Computed values

[r²SCAN] Mg4TaPd15 in P4/mmm: imaginary dielectric function ε2 (interband only) at 3 eV = 14, imaginary dielectric function ε2 (interband only) at 5 eV = 5.3
[r²SCAN] TlAgMg2F6 in Fm-3m: electron occupation of the 2p subshell per fluorine atom = 5.8, F 2p-band center vs. VBM (occupied states) = -3.74 eV
[r²SCAN] TaFe2Pd9 in P4/mmm: magnetic moment = 0.00 μ_B/atom
[r²SCAN] Ti2Mn4Ga3 in C2/m: electron occupation of the 4p subshell per gallium atom = 2.7, Ga 4p-band center vs. EF (occupied states) = -3.33 eV
[r2SCAN+rVV10] C10H12CdN10O12 in P-1: formation enthalpy = -0.49 eV/atom
[r²SCAN] Sr2AgZn4Sn3 in P-4m2: electron occupation of the 5p subshell per tin atom = 4.0, Sn 5p-band center vs. EF (occupied states) = -2.66 eV
[r²SCAN] CuNiMn4Se8 in F-43m: nearest-neighbour Ni–Se distance = 2.34 Å, nearest-neighbour Cu–Se distance = 2.37 Å, nearest-neighbour Mn–Se distance = 2.54 Å
[r2SCAN+rVV10] Eu6In2NH in Fm-3m: principal EFG component Vzz at the H site = -0.06 ×10²¹ V/m², EFG asymmetry (H) = 0.00, magnitude of the H quadrupole coupling constant = 0.0038 MHz, highest NQR transition frequency for H = 0.0029 MHz